First-principles data

At the r2SCAN level, FrNb(PO4)2 [C2/m, monoclinic] shows a volume of 17.4 Å³/atom.
According to r2SCAN, V14CrIr [Cmmm, orthorhombic] has a volume of 13.2 Å³/atom.